{"formula": "Ti4CuGa3", "sg": "P4/mmm, no. 123", "xc": "r2SCAN meta-GGA", "shortest Ti–Cu bond length [Å]": 2.69, "dNN(Ga–Ga) [Å]": 2.79, "shortest Ti–Ga bond length [Å]": 2.79}
{"formula": "La2Ni3ZnGa4", "sg": "P-4m2", "xc": "r2SCAN meta-GGA", "number of electrons in occupied 5d states per La atom": 2.2, "EF-referenced center of mass of the occupied La 5d partial DOS [eV]": -2.44, "number of electrons in occupied 4f states per La atom": 0.2, "EF-referenced center of mass of the occupied La 4f partial DOS [eV]": -1.52, "number of electrons in occupied 3d states per Ni atom": 8.9, "EF-referenced center of mass of the occupied Ni 3d partial DOS [eV]": -1.67}